Calculated properties

Q: What does HSE06 on r²SCAN geometries give for a Zn atom (neighbours O at 1.97, 1.97, 2.01 and 2.10 Å; nearest metal Ga at 3.11 Å; 3.7 Å from the defect) at an O vacancy with one H 3.9 Å away (charge 0; as H on metal; the missing O was bonded to 2 Ga and 1 Zn; the metals nearest to the vacant site are Zn at 1.4 Å, Ga at 1.9 Å, Ga at 2.3 Å, Zn at 3.1 Å and Zn at 3.7 Å) in amorphous indium gallium zinc oxide with an atomic ratio of In:Ga:Zn = 1:3:2 (remark: a learned potential made the glass; this form is never the stable one in HSE06)?
A: The net s spin on the atom (in its PAW sphere) is 0.003 electrons, the net p spin on the atom (in its PAW sphere) is 0.003 electrons and the net d spin on the atom (in its PAW sphere) is 0.002 electrons.

Q: What does r2SCAN give for an In atom (neighbours O at 2.03, 2.07, 2.10 and 2.15 Å; nearest metal In at 3.21 Å; 2.39 Å from the defect) at an O vacancy holding one H (charge 0; as H on metal; the missing O was bonded to 2 In and 1 Ga; nearest metals In at 2.1 Å, Ga at 2.2 Å, In at 2.4 Å, Zn at 3.8 Å and In at 3.9 Å) in amorphous indium gallium zinc oxide with an atomic ratio of In:Ga:Zn = 10:1:1 (remark: a learned potential made the glass; it may ionize in a larger cell; this form is never the stable one in HSE06)?
A: The net s spin on the atom (in its PAW sphere) is 0.007 electrons, the net p spin on the atom (in its PAW sphere) is 0.009 electrons and the net d spin on the atom (in its PAW sphere) is 0.005 electrons.

Q: What does HSE06 on r²SCAN geometries give for an H atom (neighbours Ga at 1.62 Å (which has 3 O), Ga at 1.88 Å (4 O); nearest O at 2.54 and 2.65 Å) at an O vacancy holding one H (charge 0; as H on metal; the missing O was bonded to 3 Ga and 1 Zn; nearest metals Ga at 1.7 Å, Ga at 1.9 Å, Ga at 2.5 Å, Zn at 2.7 Å and Ga at 3.6 Å) in amorphous In-Ga-Zn oxide (In:Ga:Zn = 1:4:1) (remark: a learned potential made the glass; it may ionize in a larger cell; this form is never the stable one in HSE06)?
A: The net s spin on the atom (in its PAW sphere) is 0.002 electrons.

Task: estimate the LAK on r²SCAN geometries result for a Zn atom (neighbours O at 1.95, 1.97, 2.06 and 2.16 Å; nearest metal Zn at 2.55 Å; 3.5 Å from the defect) at an O vacancy holding one H (charge 0; as H on metal; the missing O was bonded to 1 In and 3 Zn; nearest metals Zn at 1.7 Å, Zn at 2.0 Å, Zn at 2.2 Å, In at 2.7 Å and Zn at 3.2 Å) in amorphous In-Zn oxide (In:Zn = 1:5) (remark: a learned potential made the glass).
Answer: net s spin on the atom (in its PAW sphere) 0.004 electrons, net p spin on the atom (in its PAW sphere) 0.010 electrons and net d spin on the atom (in its PAW sphere) 0.017 electrons

Task: estimate the LAK on r²SCAN geometries result for a Zn atom (neighbours O at 1.90, 1.96 and 2.09 Å; nearest metal Ga at 2.57 Å; 1.41 Å from the defect) at an O vacancy (charge +1; the missing O was bonded to 2 Ga and 1 Zn; nearest metals Zn at 1.4 Å, Ga at 2.1 Å, Ga at 2.5 Å, Ga at 2.7 Å and Ga at 3.3 Å) in a-Ga-Zn-O (cation ratio Ga:Zn = 1:2) (remark: a learned potential made the glass; this form is never the stable one in HSE06).
Answer: net s spin on the atom (in its PAW sphere) 0.024 electrons, net p spin on the atom (in its PAW sphere) 0.035 electrons and net d spin on the atom (in its PAW sphere) 0.031 electrons

Q: What does LAK on r²SCAN geometries give for an O atom (neighbours Ga at 1.85 Å (which has 2 O), Zn at 1.96 Å (4 O), Zn at 2.02 Å (4 O); 3.02 Å from the defect) at an O vacancy holding one H (charge 0; as H on metal; the missing O was bonded to 2 Ga and 1 Zn; nearest metals Zn at 1.7 Å, Ga at 2.1 Å, Ga at 2.5 Å, Ga at 3.0 Å and Ga at 3.2 Å) in a-Ga-Zn-O (cation ratio Ga:Zn = 2:1) (remark: a learned potential made the glass; it may ionize in a larger cell; this form is never the stable one in HSE06)?
A: The net s spin on the atom (in its PAW sphere) is 0.009 electrons and the net p spin on the atom (in its PAW sphere) is 0.082 electrons.

Task: estimate the LAK on r²SCAN geometries result for an In atom (neighbours O at 2.08, 2.09, 2.14, 2.20 and 2.23 Å; nearest metal Zn at 2.92 Å; 2.09 Å from the defect) at an O vacancy with one H 2.6 Å away (charge 0; as H on metal; the missing O was bonded to 3 In; the metals nearest to the vacant site are In at 2.0 Å, In at 2.1 Å, In at 2.3 Å, Zn at 3.3 Å and Zn at 3.3 Å) in a-In-Zn-O (cation ratio In:Zn = 5:1) (remark: a learned potential made the glass; it may ionize in a larger cell; this form is never the stable one in HSE06).
Answer: net s spin on the atom (in its PAW sphere) 0.004 electrons, net p spin on the atom (in its PAW sphere) 0.003 electrons and net d spin on the atom (in its PAW sphere) 0.005 electrons

Task: estimate the r2SCAN result for an H atom (neighbours Zn at 1.63 Å (which has 2 O), Ga at 1.77 Å (4 O); nearest O at 2.38 and 2.54 Å) at an O vacancy with one H 2.1 Å away (charge 0; as H on metal; the missing O was bonded to 1 In, 1 Ga and 2 Zn; the metals nearest to the vacant site are Zn at 1.6 Å, Zn at 1.9 Å, In at 2.2 Å, Ga at 3.0 Å and Ga at 3.5 Å) in amorphous In-Ga-Zn oxide (In:Ga:Zn = 1:1:2) (remark: a learned potential made the glass; it may ionize in a larger cell; this form is never the stable one in HSE06).
Answer: net s spin on the atom (in its PAW sphere) 0.023 electrons

Q: What does r2SCAN give for a Zn atom (neighbours O at 1.85, 1.87 and 2.04 Å; nearest metal Zn at 2.87 Å; 2.71 Å from the defect) at an O vacancy holding one H (charge 0; as H on metal; the missing O was bonded to 4 Zn; nearest metals Zn at 1.9 Å, Zn at 2.1 Å, Zn at 2.1 Å, Zn at 2.7 Å and Zn at 3.3 Å) in amorphous In-Zn oxide (In:Zn = 1:3) (remark: a learned potential made the glass; the structure isn't a minimum in HSE06; it may ionize in a larger cell; this form is never the stable one in HSE06)?
A: The net s spin on the atom (in its PAW sphere) is 0.021 electrons, the net p spin on the atom (in its PAW sphere) is 0.033 electrons and the net d spin on the atom (in its PAW sphere) is 0.014 electrons.

Q: What does LAK on r²SCAN geometries give for an In atom (neighbours O at 2.08, 2.13, 2.16, 2.17 and 2.19 Å; nearest metal Ga at 3.07 Å; 2.22 Å from the defect) at an O vacancy with one H 3.3 Å away (charge 0; as H on metal; the missing O was bonded to 1 In, 1 Ga and 1 Zn; the metals nearest to the vacant site are In at 1.7 Å, Zn at 2.1 Å, In at 2.2 Å, Ga at 3.4 Å and In at 3.5 Å) in amorphous indium gallium zinc oxide with an atomic ratio of In:Ga:Zn = 2:1:2 (remark: a learned potential made the glass; this form is never the stable one in HSE06)?
A: The net s spin on the atom (in its PAW sphere) is 0.010 electrons, the net p spin on the atom (in its PAW sphere) is 0.016 electrons and the net d spin on the atom (in its PAW sphere) is 0.010 electrons.

Q: What does r2SCAN give for a Zn atom (neighbours O at 1.94, 1.95 and 2.00 Å; nearest metal Zn at 2.51 Å; 2.19 Å from the defect) at an O vacancy holding one H (charge 0; as H on metal; the missing O was bonded to 5 Zn; nearest metals Zn at 2.0 Å, Zn at 2.2 Å, Zn at 2.2 Å, Zn at 2.4 Å and Zn at 2.5 Å) in amorphous Ga-Zn oxide (Ga:Zn = 1:5) (remark: a learned potential made the glass; it may ionize in a larger cell; this form is never the stable one in HSE06)?
A: The net s spin on the atom (in its PAW sphere) is 0.047 electrons, the net p spin on the atom (in its PAW sphere) is 0.039 electrons and the net d spin on the atom (in its PAW sphere) is 0.017 electrons.

Task: estimate the r2SCAN result for an In atom (neighbours O at 2.11, 2.14, 2.20, 2.24 and 2.32 Å; H at 1.87 Å; nearest metal Ga at 3.02 Å; 1.87 Å from the defect) at an O vacancy with one H 2.5 Å away (charge 0; as H on metal; the missing O was bonded to 1 In and 3 Ga; the metals nearest to the vacant site are Ga at 1.8 Å, Ga at 2.0 Å, Ga at 2.3 Å, In at 2.6 Å and Ga at 3.2 Å) in a-In-Ga-O (cation ratio In:Ga = 1:2) (remark: a learned potential made the glass; this form is never the stable one in HSE06).
Answer: net s spin on the atom (in its PAW sphere) -0.002 electrons, net p spin on the atom (in its PAW sphere) 0.000 electrons and net d spin on the atom (in its PAW sphere) 0.002 electrons

Q: What does r2SCAN give for an In atom (neighbours O at 2.10, 2.17, 2.18 and 2.20 Å; H at 1.83 Å; nearest metal In at 3.25 Å; 1.83 Å from the defect) at an O vacancy holding one H (charge 0; as H on metal; the missing O was bonded to 3 In; nearest metals In at 2.0 Å, In at 2.3 Å, Zn at 2.8 Å, In at 2.8 Å and Zn at 3.2 Å) in a-In-Zn-O (cation ratio In:Zn = 1:1) (remark: a learned potential made the glass; it may ionize in a larger cell; this form is never the stable one in HSE06)?
A: The net s spin on the atom (in its PAW sphere) is -0.002 electrons, the net p spin on the atom (in its PAW sphere) is 0.000 electrons and the net d spin on the atom (in its PAW sphere) is 0.003 electrons.

Task: estimate the r2SCAN result for an In atom (neighbours O at 2.17, 2.18, 2.20 and 2.30 Å; nearest metal Zn at 3.07 Å; 5.39 Å from the defect) with the most spin in its sphere at an O vacancy (charge +1; the missing O was bonded to 1 In, 1 Ga and 2 Zn; nearest metals Ga at 2.0 Å, In at 2.1 Å, Zn at 2.7 Å, Zn at 2.8 Å and In at 3.3 Å) in reduced-density amorphous InGaZnO4 (ρ = 4.75 g cm⁻³) (remark: a learned potential made the glass; this form is never the stable one in HSE06).
Answer: net s spin on the atom (in its PAW sphere) 0.113 electrons, net p spin on the atom (in its PAW sphere) 0.042 electrons and net d spin on the atom (in its PAW sphere) 0.007 electrons

Task: estimate the r2SCAN result for a Zn atom (neighbours O at 1.92, 1.96 and 2.08 Å; nearest metal Zn at 2.64 Å; 1.59 Å from the defect) with the most spin in its sphere at an O vacancy with one H 3.5 Å away (charge 0; as H on metal; the missing O was bonded to 1 Ga and 3 Zn; the metals nearest to the vacant site are Zn at 1.6 Å, Zn at 2.0 Å, Zn at 2.0 Å, Zn at 2.2 Å and Zn at 3.2 Å) in amorphous indium gallium zinc oxide with an atomic ratio of In:Ga:Zn = 2:1:3 (remark: a learned potential made the glass; this form is never the stable one in HSE06).
Answer: net s spin on the atom (in its PAW sphere) 0.067 electrons, net p spin on the atom (in its PAW sphere) 0.061 electrons and net d spin on the atom (in its PAW sphere) -0.003 electrons

Q: What does LAK on r²SCAN geometries give for an In atom (neighbours O at 2.11, 2.16, 2.17, 2.17, 2.22 and 2.35 Å; nearest metal Zn at 2.95 Å; 3.39 Å from the defect) at an O vacancy with one H 2.4 Å away (charge 0; as H on metal; the missing O was bonded to 3 In and 1 Ga; the metals nearest to the vacant site are Ga at 1.6 Å, In at 2.3 Å, In at 2.5 Å, In at 3.6 Å and Ga at 3.8 Å) in amorphous indium gallium zinc oxide with an atomic ratio of In:Ga:Zn = 3:1:1 (remark: a learned potential made the glass; it may ionize in a larger cell; this form is never the stable one in HSE06)?
A: The net s spin on the atom (in its PAW sphere) is 0.003 electrons, the net p spin on the atom (in its PAW sphere) is 0.004 electrons and the net d spin on the atom (in its PAW sphere) is 0.001 electrons.

Q: What does LAK on r²SCAN geometries give for an In atom (neighbours O at 2.12, 2.13, 2.15, 2.19, 2.36 and 2.53 Å; nearest metal In at 3.02 Å; 4.49 Å from the defect) at an O vacancy with one H 3.1 Å away (charge 0; as H on metal; the missing O was bonded to 2 In and 2 Ga; the metals nearest to the vacant site are Zn at 2.2 Å, In at 2.2 Å, In at 2.3 Å, In at 2.5 Å and Ga at 3.6 Å) in amorphous indium gallium zinc oxide with an atomic ratio of In:Ga:Zn = 3:2:1 (remark: a learned potential made the glass; it may ionize in a larger cell; this form is never the stable one in HSE06)?
A: The net s spin on the atom (in its PAW sphere) is 0.005 electrons, the net p spin on the atom (in its PAW sphere) is 0.001 electrons and the net d spin on the atom (in its PAW sphere) is 0.000 electrons.

Task: estimate the LAK on r²SCAN geometries result for an O atom (neighbours In at 2.06 Å (which has 6 O), In at 2.09 Å (4 O), In at 2.12 Å (6 O); 3.33 Å from the defect) at an O vacancy with one H 4.0 Å away (charge 0; as H on metal; the missing O was bonded to 2 In and 2 Ga; the metals nearest to the vacant site are In at 1.7 Å, Zn at 1.8 Å, Ga at 2.2 Å, Ga at 3.2 Å and Ga at 3.6 Å) in amorphous indium gallium zinc oxide with an atomic ratio of In:Ga:Zn = 2:3:1 (remark: a learned potential made the glass; it may ionize in a larger cell; this form is never the stable one in HSE06).
Answer: net s spin on the atom (in its PAW sphere) 0.006 electrons and net p spin on the atom (in its PAW sphere) 0.053 electrons

Task: estimate the r2SCAN result for an O atom (neighbours Ga at 1.95 Å (which has 5 O), Ga at 2.11 Å (4 O), In at 2.18 Å (4 O), In at 2.32 Å (6 O); 2.69 Å from the defect) at an O vacancy with one H 3.1 Å away (charge 0; as H on metal; the missing O was bonded to 1 In and 2 Ga; the metals nearest to the vacant site are Ga at 1.9 Å, Ga at 2.2 Å, In at 2.2 Å, Ga at 2.6 Å and Ga at 3.5 Å) in amorphous In-Ga oxide (In:Ga = 1:1) (remark: a learned potential made the glass; it may ionize in a larger cell; this form is never the stable one in HSE06).
Answer: net s spin on the atom (in its PAW sphere) 0.013 electrons and net p spin on the atom (in its PAW sphere) 0.082 electrons

Q: What does r2SCAN give for an O atom (neighbours Ga at 1.93 Å (which has 4 O), Zn at 1.99 Å (4 O), Ga at 2.06 Å (3 O), Ga at 2.19 Å (5 O); 3.43 Å from the defect) at an O vacancy holding one H (charge 0; as H on metal; the missing O was bonded to 2 Ga and 1 Zn; nearest metals Ga at 1.8 Å, Ga at 1.8 Å, Ga at 3.5 Å, Zn at 3.6 Å and Zn at 3.6 Å) in amorphous Ga-Zn oxide (Ga:Zn = 1:1) (remark: a learned potential made the glass; this form is never the stable one in HSE06)?
A: The net s spin on the atom (in its PAW sphere) is 0.012 electrons and the net p spin on the atom (in its PAW sphere) is 0.072 electrons.

Task: estimate the LAK on r²SCAN geometries result for an H atom (neighbours Ga at 1.54 Å (which has 3 O), Zn at 2.23 Å (4 O); nearest O at 2.63 and 2.66 Å) at an O vacancy holding one H (charge 0; as H on metal; the missing O was bonded to 2 Ga and 1 Zn; nearest metals Ga at 1.6 Å, Zn at 2.1 Å, Ga at 2.8 Å, Ga at 3.1 Å and Ga at 3.2 Å) in a-Ga-Zn-O (cation ratio Ga:Zn = 5:1) (remark: a learned potential made the glass; this form is never the stable one in HSE06).
Answer: net s spin on the atom (in its PAW sphere) 0.001 electrons

Q: What does r2SCAN give for an In atom (neighbours O at 2.08, 2.09, 2.22 and 2.27 Å; nearest metal Zn at 2.97 Å; 1.92 Å from the defect) with the most spin in its sphere at an O vacancy with one H 3.9 Å away (charge 0; as H on metal; the missing O was bonded to 1 In and 3 Zn; the metals nearest to the vacant site are In at 1.9 Å, Zn at 1.9 Å, In at 2.4 Å, In at 2.6 Å and Zn at 3.2 Å) in a-In-Zn-O (cation ratio In:Zn = 1:2) (remark: a learned potential made the glass; it may ionize in a larger cell; this form is never the stable one in HSE06)?
A: The net s spin on the atom (in its PAW sphere) is 0.058 electrons, the net p spin on the atom (in its PAW sphere) is 0.042 electrons and the net d spin on the atom (in its PAW sphere) is 0.007 electrons.

Task: estimate the LAK on r²SCAN geometries result for an O atom (neighbours Ga at 1.90 Å (which has 3 O), In at 2.12 Å (5 O), In at 2.47 Å (6 O); 3.36 Å from the defect) at an O vacancy holding one H (charge 0; as H on metal; the missing O was bonded to 3 In; nearest metals In at 1.9 Å, In at 2.3 Å, In at 2.8 Å, In at 3.1 Å and Ga at 3.1 Å) in amorphous indium gallium zinc oxide with an atomic ratio of In:Ga:Zn = 4:1:1 (remark: a learned potential made the glass; the structure isn't a minimum in HSE06; this form is never the stable one in HSE06).
Answer: net s spin on the atom (in its PAW sphere) 0.008 electrons and net p spin on the atom (in its PAW sphere) 0.091 electrons

Task: estimate the LAK on r²SCAN geometries result for an In atom (neighbours O at 2.07, 2.10, 2.17, 2.22 and 2.24 Å; nearest metal In at 3.26 Å; 4.4 Å from the defect) at an O vacancy holding one H (charge 0; as H on metal; the missing O was bonded to 3 In; nearest metals In at 2.0 Å, In at 2.0 Å, In at 2.3 Å, Zn at 2.8 Å and Zn at 3.0 Å) in amorphous indium gallium zinc oxide with an atomic ratio of In:Ga:Zn = 4:2:3 (remark: a learned potential made the glass; it may ionize in a larger cell; this form is never the stable one in HSE06).
Answer: net s spin on the atom (in its PAW sphere) 0.005 electrons, net p spin on the atom (in its PAW sphere) 0.000 electrons and net d spin on the atom (in its PAW sphere) 0.000 electrons